RPBE//rev-vdW-DF2 gives the elementary step CH3OH* + Cl* → CH3O* + HCl* on Mo(110) (remark: not checked against measurements) a surface reaction energy ΔE, each adsorbate in its own cell of 0.98 eV.

RPBE//rev-vdW-DF2 gives RuCl2(CO)2* dissociation into RuCl2(CO)* and CO* on Cl-precovered Ru(0001) (5.9 Cl/nm²) (simulation cell of 1.02 nm² in the surface plane) (remark: this method puts whole depositions too far uphill; an adsorbed state may be short-lived) a surface reaction energy ΔE, each adsorbate in its own cell of -0.50 eV.

HSE06-D3(BJ)//r²SCAN+rVV10 with a ωB97M-V cluster correction gives the etch step (*Ge)(*GeH)(*Si)SiH + H(g) → (*Ge)(*GeH)SiH2 + *Si• (H• breaking the Si-Si back bond) on Si0.5Ge0.5(100)(2×1) with two H per dimer (one on each atom) (at a site with one Si that starts bonded to H at 1.49, Si at 2.36, Ge at 2.40 and Ge at 2.45 Å, whose 2.36 Å bond breaks, 1.22 nm² cell) (remark: not checked against measurements; one random arrangement of the alloy) a product energy minus the sum of the isolated reactant energies of -1.02 eV.

RPBE//rev-vdW-DF2 predicts that CpTiCl3* + Al(CH3)2* → CpTiCl2* + Al(CH3)2Cl* on the Al-terminated Al3Ti(110) surface (remark: this method puts whole depositions too far uphill; an adsorbate has partly split) has a surface reaction energy ΔE, each adsorbate in its own cell of -0.28 eV.

optB88-vdW//rev-vdW-DF2 predicts that the reaction Rh(acac)(cod)* → Rh(acac)* + cod* on Rh(111) (acac: acetylacetonate, cod: 1,5-cyclooctadiene) (remark: this method puts whole depositions too far uphill) has a surface reaction energy ΔE, each adsorbate in its own cell of 0.83 eV.

optB88-vdW//rev-vdW-DF2 predicts that the reaction AlH(EtCp)* → Al(EtCp)* + H* on Al/Ir-terminated IrAl(110) (remark: this method puts whole depositions too far uphill) has a surface reaction energy ΔE, each adsorbate in its own cell of -0.67 eV.

rev-vdW-DF2 gives the reaction cod* → cyclo[CCH2CH2CHCHCH2CH2CH]* + H* on Si-terminated IrSi(011) (axes b < a < c) (cod: 1,5-cyclooctadiene) (remark: not checked against measurements) a surface reaction energy ΔE, each adsorbate in its own cell of 0.44 eV.

ωB97M-V//r²SCAN+rVV10 gives the reaction [C2H3O2]* + Hf(MeCp)2Me2 → Me* + [C2H3O2]Hf(MeCp)2Me (Hf(MeCp)2Me2 = dimethylbis(methylcyclopentadienyl)hafnium) at a full inhibitor layer of acetic acid (bound by AcOH + NH2* → C2H3O2* + NH3; 4.3 per nm²) on a-Si3N4 with 4.3 NH2/nm² and 4.3 NH/nm² (lateral cell area: 1.16 nm²) (remark: not checked against measurements; its edge-sharing tetrahedra may be unusually reactive; one patch of a glass that a learned potential made; the slab has a lower form) a reaction energy to the adsorbed products, relative to the separated reactants of -1.68 eV and an E(separated products) − E(separated reactants) of -0.59 eV.

r²SCAN+rVV10 predicts that the reaction SiH3Cl → SiH3* + Cl* (opening one of the surface's Si-O bonds) on dehydrated surface of amorphous SiO2 bearing strained, exposed Si centers and 1.4 free OH groups per square nanometer (lateral cell area: 1.45 nm²) (remark: not checked against measurements; one patch of a glass that a learned potential made; the slab has a lower form) has a reaction energy to the adsorbed products, relative to the separated reactants of -1.38 eV.

r²SCAN+rVV10//rev-vdW-DF2 predicts that the reaction SiI* → I* + Si* on Cu(111) (remark: not checked against measurements) has a surface reaction energy ΔE, each adsorbate in its own cell of -0.43 eV.

r²SCAN+rVV10 predicts that the reaction Hacac → C5H7O2* + H* (by C-H scission, with further changes of bonds; Hacac = acetylacetone (enol)) on bare (001) face of TiSi2 in the C54 structure (Strukturbericht notation) (lateral cell area: 1.57 nm²) (remark: not checked against measurements; other bonds change too; the slab has a lower form) has a reaction energy to the adsorbed products, relative to the separated reactants of -1.16 eV.

optB88-vdW//r²SCAN+rVV10 predicts that the reaction AlEt3 → C6H14Al* + H* (by C-H scission; AlEt3 = triethylaluminium) at a full inhibitor layer of (dimethylamino)trimethylsilane (bound by SiMe3(NMe2) → SiC5H14N* + ½ H2; 2.0 per nm²) on pristine W(110) (lateral cell area: 1.48 nm²) (remark: not checked against measurements) has a reaction energy to the adsorbed products, relative to the separated reactants of -0.84 eV.

rev-vdW-DF2 predicts that the reaction Mo((CH3)3CN)2* → Mo((CH3)3CN)* + (CH3)3CN* on Si-terminated hexagonal MoSi2(10-11) (remark: this method puts whole depositions too far uphill) has a surface reaction energy ΔE, each adsorbate in its own cell of -0.44 eV.

optB88-vdW//rev-vdW-DF2 gives the reaction AlH(hfac)* → Al(hfac)* + H* on Ir(111) (hfac: hexafluoroacetylacetonate) (remark: this method puts whole depositions too far uphill; a bond is so stretched that an adsorbate may be little more than its pieces) a surface reaction energy ΔE, each adsorbate in its own cell of 0.06 eV.

RPBE//rev-vdW-DF2 gives the reaction Mo(NH2)Br4* → Mo(HBr)(NH)Br3* on Mo/N-terminated β-Mo2N(001) (remark: this method puts whole depositions too far uphill) a surface reaction energy ΔE, each adsorbate in its own cell of 1.43 eV.

r²SCAN+rVV10 predicts that the reaction O-H* + MoCl5 → O-MoCl4* + HCl on OH-terminated amorphous HfO2 (6.7 OH nm⁻²) (lateral cell area: 1.19 nm²) (remark: not checked against measurements; one patch of a glass that a learned potential made; other bonds change too) has a reaction energy to the adsorbed products, relative to the separated reactants of -2.17 eV, an E(separated products) − E(separated reactants) of -1.57 eV and an energy required to desorb the gaseous product of 0.60 eV.

HSE06-D3(BJ)//r²SCAN+rVV10 gives the etch step (*Si)SiF3 + H2O(g) → *SiH + SiF3(OH)(g) (H2O breaking the last Si-Si back bond; once the site has reacted with 2 F2) on (111) surface of silicon with every outermost atom terminated by a single fluorine atom (periodic slab with a lateral area of 1.15 nm²) (remark: not checked against measurements; an adsorbed atom starts beneath the surface; may include the relief of strain in an etched pit; other bonds change too) a net energy change from isolated reactants to isolated products of -1.52 eV, an energy of reaction from infinitely separated reactants to surface-bound products prior to desorption of -1.93 eV and a desorption energy E_des of the volatile product of 0.41 eV.

optB88-vdW//rev-vdW-DF2 predicts that Br atom transfer from adsorbed SiBrI to the Si-terminated Mo3Si(110) surface, leaving SiI* (remark: not checked against measurements) has a surface reaction energy ΔE, each adsorbate in its own cell of 0.03 eV.